hexagonal In5Ir6B2 (P-62m, No. 189) by DFT-r2SCAN => permittivity at 633 nm (ε1) -1.8, permittivity at 633 nm (ε2) 16